First-principles data

Compound  Space group  Theory  ε(0)
MgCdTe2  P-4m2  r2SCAN and r2SCAN+rVV10  8.7